HSE06 hybrid DFT gives a (10-10) film of ScCoGe (about 11 Å thick (on the ordered crystal's own axes)) a work function of 3.53 eV.